## Ca4As2ClI [R-3m]
r2SCAN+D3(BJ)-ATM results
average volume per atom: 28.2 Å3/atom

## Ba2LuAgO4 [P4/mmm]
HSE06 hybrid DFT results
average volume per atom: 19.6 Å3/atom

## B2NP [P-4m2], under biaxial strain of -3% in the (110) plane
PET-OMat-S (machine-learned potential) results
average volume per atom: 8.2 Å3/atom

## Tl2PbI4 [C2/m]
r2SCAN meta-GGA results
average volume per atom: 43.5 Å3/atom